Calculated properties

Compound; Space group; measured; Method; ΔHf [eV atom⁻¹]
Dy3Co2Si3; Cmcm; -; DFT-r2SCAN; -0.7
Cs2MoCl6; I4/mmm; Cs2MoCl6 (Fm-3m): formation enthalpy -1512 kJ/mol, or -1.741 eV/atom (single crystal, 298 K); DFT-r2SCAN; -1.8
Cu4TiS4; I-42m; -; r²SCAN+rVV10; -0.7
Sc6Ni2Si; Immm; -; DFT-r2SCAN; -0.4
luzonite (Cu3AsS4); -; Cu3AsS4 (enargite, Pmn21): formation enthalpy -179 kJ/mol (298.15 K); DFT-HSE06; -0.3
palmierite-type Ba3Nb2O8; -; -; DFT-HSE06; -3.0
Mn3Fe2; R-3m; -; DFT-r2SCAN; 0.2
CaRu2As2; I4/mmm; -; r²SCAN+rVV10; -0.7
CdMn7O12; Im-3; -; DFT-r2SCAN; -2.0
BaB6; Pm-3m; formation enthalpy -79.6 kcal/mol, or -0.493 eV/atom (298 K); DFT-r2SCAN; -0.5
LiWO3; R3c; -; DFT-r2SCAN; -2.3
Mn2FeTaO6; R3; -; r²SCAN+U; -2.4